DFT results

According to r²SCAN+D3(BJ), 1T-HfS₂ (P3̄m1, No. 164) has a calculated band gap of 1.35 eV. Experiment gives it a band gap of 2.0 eV (indirect). According to PBEsol, KAg2RhF6 (R-3) has a formation energy of -1.54 eV per atom. At the r²SCAN level, löllingite-type RuAs₂ (uniaxially strained by +3% along [001], zero transverse strain) shows a calculated smallest direct gap of 0.881 eV. According to PBEsol, MgPb₂SnTeS₃ (Pm, No. 6) has a transverse speed of sound in a polycrystal of 1.855 km/s and an elastic Debye temperature of 209.4 K.